DFT results

| Formula | Case | Method | Remark | Result |
|---|---|---|---|---|
| P42/nmc-phase Hf0.5Zr0.5O2 whose cation sites are 6.25% Ga and whose O sites are 1.56% vacant, the vacancies compensating the dopant | lattice-matched to the polar phase's (111) plane under -3% biaxial strain, own minimum-energy orientation, cation disorder from a single Hf15Zr15Ga2O63 SQS | DFT (r2SCAN) | the same calculation in r2SCAN+rVV10 missed its lab check; the tetragonal cell is distorted, and is tetragonal only on average | mean static permittivity (at fixed strain) 24.7; static permittivity normal to the film (at fixed strain, with its fourfold axis at about 55° to the film's normal) 23.7; lowest principal static permittivity (at fixed strain) 16.8; middle principal static permittivity (at fixed strain) 28.2; highest principal static permittivity (at fixed strain) 29.1 |
| P21/c monoclinic phase of ZrO2 with Sr dopants at 3.12% of cation sites and charge-neutralizing O vacancies at 1.56% of sites | lattice-matched to the polar phase's (111) plane under +1% biaxial strain, own minimum-energy orientation, cation disorder from a single Zr31SrO63 SQS | r2SCAN+rVV10 | not checked against measurements | mean static permittivity (at fixed strain) 21.5; static permittivity normal to the film (at fixed strain, with its long axis at about 55° to the film's normal, its twofold axis at about 55° to the film's normal and the normal within its obtuse angle) 23.1; mean optical permittivity 5.00; lowest principal static permittivity (at fixed strain) 19.4; middle principal static permittivity (at fixed strain) 21.6; highest principal static permittivity (at fixed strain) 23.4 |
| P42/nmc-phase HfO2 whose cation sites are 3.12% Sr and whose O sites are 1.56% vacant, the vacancies compensating the dopant | lattice-matched to the polar phase's (111) plane under +1% biaxial strain, own minimum-energy orientation, cation disorder from a single Hf31SrO63 SQS | DFT-LDA | the same calculation in r2SCAN+rVV10 missed its lab check; the tetragonal cell is distorted, and is tetragonal only on average | mean static permittivity (at fixed strain) 27.4; static permittivity normal to the film (at fixed strain, with its fourfold axis at about 55° to the film's normal) 23.7; lowest principal static permittivity (at fixed strain) 21.4; middle principal static permittivity (at fixed strain) 25.9; highest principal static permittivity (at fixed strain) 34.8 |
| rock-salt MgO supercell with 6 of its 16 Mg atoms replaced by Be | minimum-energy configuration among those sampled, fully optimized, P1 symmetry, a ≤ b ≤ c in pseudocubic notation, monodomain, clamped-cell response at 0 K | r2SCAN+rVV10 with PBEsol's Born charges and ε∞ | this method missed its lab check; the rock-salt cell is probably only metastable; the rock-salt cell is far from its ideal form; r2SCAN+rVV10 misses the rise in permittivity seen in real (Be,Mg)O films | mean static permittivity 11.1; static permittivity along a 8.21; static permittivity along b 6.97; static permittivity along c 18.0 |
| anatase TiO2 with 1 La for Ti and 1 Cl for O in 8 formula units | lowest arrangement found, stress-free, space group Cm, the ideal anatase cell's axes a ≤ b, single domain at 0 K and fixed strain | r2SCAN+rVV10 with PBEsol's Born charges and ε∞ | this method missed its lab check; the anatase cell is partly reconstructed; its symmetry isn't settled | mean static permittivity 26.3; static permittivity along a 33.9; static permittivity along b 22.3; static permittivity along c 22.8 |
| P21/c Hf0.5Zr0.5O2 co-doped with 3.12% La and 3.12% Ga on the cation sublattice, charge-compensated by vacancies on 1.56% of O sites | σ = 0, single SQS configuration, Hf15Zr15LaGaO63 | hybrid DFT (HSE06) | - | mean static permittivity (at fixed strain) 18.9; lowest principal static permittivity (at fixed strain) 16.3; middle principal static permittivity (at fixed strain) 19.7; highest principal static permittivity (at fixed strain) 20.7 |
| P21/c monoclinic phase of HfO2 with Cd dopants at 9.38% of cation sites and charge-neutralizing O vacancies at 4.69% of sites | σ = 0, single SQS configuration, Hf29Cd3O61 | r2SCAN+rVV10 | - | mean static permittivity (at fixed strain) 17.2; lowest principal static permittivity (at fixed strain) 14.9; middle principal static permittivity (at fixed strain) 17.9; highest principal static permittivity (at fixed strain) 19.0 |
| tetragonal P42/nmc Hf0.5Zr0.5O2 with Lu and Ta substituting 3.12% and 3.12% of the cations, respectively | σ = 0, single SQS configuration, Hf15Zr15LuTaO64 | DFT-LDA | the same calculation in r2SCAN+rVV10 missed its lab check; functionals disagree widely | mean static permittivity (at fixed strain) 51.5; lowest principal static permittivity (at fixed strain) 19.6; middle principal static permittivity (at fixed strain) 65.4; highest principal static permittivity (at fixed strain) 69.5 |
| orthorhombic Pca2_1 HfO2:Zr with Zr on 50% of cation sites and the dopants put into adjacent cation planes in turn, the planes normal to the polar phase's c axis | no external stress, supercell composition Hf16Zr16O64 | DFT-LDA | - | mean static permittivity (at fixed strain) 22.7; static permittivity along the long axis a (at fixed strain) 20.1; static permittivity along b (at fixed strain) 25.1; static permittivity along the polar axis c (at fixed strain) 23.0 |
| orthorhombic (oIII, Pca2_1) HfO2 with 3.12% of its oxygen sites left vacant without charge compensation | no external stress, supercell composition Hf32O62 | r2SCAN+rVV10 | not checked against measurements | mean static permittivity (at fixed strain) 21.2; mean optical permittivity 5.08; static permittivity along the long axis a (at fixed strain) 19.1; static permittivity along b (at fixed strain) 23.0; static permittivity along the polar axis c (at fixed strain) 21.5 |
| P21/c monoclinic phase of ZrO2 with Mn dopants at 6.25% of cation sites and charge-neutralizing O vacancies at 3.12% of sites | σ = 0, single SQS configuration, Zr30Mn2O62 | hybrid DFT (HSE06) | - | mean static permittivity (at fixed strain) 19.0; lowest principal static permittivity (at fixed strain) 16.4; middle principal static permittivity (at fixed strain) 19.8; highest principal static permittivity (at fixed strain) 20.8 |
| polar orthorhombic (Pca21) Hf0.5Zr0.5O2 with Ti on 6.25% of the cation sites | (111) film at +1% biaxial strain, one quasi-random Hf15Zr15Ti2O64 cell | DFT (r2SCAN) | not checked against measurements | mean static permittivity (at fixed strain) 27.1; static permittivity normal to the film (at fixed strain) 26.4; mean optical permittivity 4.96; static permittivity along the long axis a (at fixed strain) 22.4; static permittivity along b (at fixed strain) 29.5; static permittivity along the polar axis c (at fixed strain) 29.5 |